DFT results

## NbZn<sub>2</sub>Tl in P4/mmm
HSE results
remark: doubtful: it includes the strain energy of another functional's geometry
E<sub>form</sub>: 0.05 eV atom⁻¹

## NbSeSH in R3m, 2 + 2 superlattice
RPA@r2SCAN results
E<sub>form</sub>: -0.90 eV atom⁻¹

## CuSF in C2/m
HSE06+D3(BJ) results
remark: doubtful: it relaxed to a cell whose proportions differ from the given one's by over 8%
E<sub>form</sub>: -0.70 eV atom⁻¹

## RuSn<sub>2</sub> in I4/mcm
AM05 results
remark: doubtful: it includes the strain energy of another functional's geometry
E<sub>form</sub>: -0.18 eV atom⁻¹

## Ti5V in P-62m
revTPSS results
remark: doubtful: it includes the strain energy of another functional's geometry
E<sub>form</sub>: 0.08 eV atom⁻¹

## Al<sub>2</sub>NbVO<sub>8</sub> in F-43m, 1 + 1 superlattice
DFT-LDA results
remark: doubtful: it includes the strain energy of another functional's geometry
E<sub>form</sub>: -2.90 eV atom⁻¹

## BaSrAu<sub>2</sub>P<sub>2</sub> in Pmm2, 2 + 2 superlattice
r²SCAN results
E<sub>form</sub>: -0.95 eV atom⁻¹

## PdCd4Au2 in P-4m2
GGA-PBEsol results
E<sub>form</sub>: -0.14 eV atom⁻¹

## YLuH<sub>2</sub>ClI<sub>3</sub> in P3m1, 1 + 1 superlattice
rVV10 results
E<sub>form</sub>: -1.53 eV atom⁻¹

## UPt<sub>4</sub>Sn in F-43m
r²SCAN results
E<sub>form</sub>: -0.62 eV atom⁻¹

## Hf<sub>2</sub>Al in Cmcm
r²SCAN results
E<sub>form</sub>: -0.26 eV atom⁻¹

## Pd<sub>2</sub>Pb<sub>2</sub>SeS in Pc, 2 + 2 superlattice
MACE-MPA-0 (machine-learned potential) results
remark: doubtful: it relaxed to a cell whose proportions differ from the given one's by over 8%
E<sub>form</sub>: -0.32 eV atom⁻¹

## GeSeS in Pc, 1 + 1 superlattice
r2SCAN+D3(BJ) results
E<sub>form</sub>: -0.37 eV atom⁻¹

## Mg<sub>3</sub>Cd<sub>3</sub>Se<sub>2</sub>Te<sub>4</sub> in Cm
HSE results
E<sub>form</sub>: -0.90 eV atom⁻¹

## Zr4Mn3Rh in P4/mmm
r²SCAN results
E<sub>form</sub>: -0.24 eV atom⁻¹

## TiCu<sub>2</sub>Al in P4/mmm
WC results
remark: doubtful: it includes the strain energy of another functional's geometry
E<sub>form</sub>: -0.20 eV atom⁻¹

## Sc<sub>4</sub>Zn<sub>2</sub>SeS in Amm2, 1 + 1 superlattice
r²SCAN results
E<sub>form</sub>: -1.18 eV atom⁻¹

## TiCo<sub>2</sub>Pt in P4/mmm
HSE results
remark: doubtful: it includes the strain energy of another functional's geometry
E<sub>form</sub>: -0.58 eV atom⁻¹

## Ta<sub>4</sub>V<sub>2</sub>FeRu in P4/mmm, 1 + 1 superlattice
WC results
E<sub>form</sub>: -0.21 eV atom⁻¹

## CaMgLa<sub>2</sub>Ga<sub>8</sub> in P-4m2, 2 + 2 superlattice
GGA-PBEsol results
E<sub>form</sub>: -0.43 eV atom⁻¹

## ZnGeP<sub>2</sub> in R3m
MACE-MPA-0 (machine-learned potential) results
E<sub>form</sub>: -0.16 eV atom⁻¹
observed: ZnGeP2 (I-42d): formation enthalpy -0.251 eV/atom

## TaNbCo<sub>3</sub>Ru in P2/m, 1 + 1 superlattice
PET-OMat-S (machine-learned potential) results
E<sub>form</sub>: -0.16 eV atom⁻¹

## SrNiRuSiGe in Imm2, 1 + 1 superlattice
r²SCAN results
E<sub>form</sub>: -0.61 eV atom⁻¹

## Ba<sub>2</sub>La<sub>2</sub>Cu<sub>2</sub>Se<sub>3</sub>S<sub>3</sub> in P-1, 2 + 2 superlattice
GGA-PBEsol results
E<sub>form</sub>: -1.67 eV atom⁻¹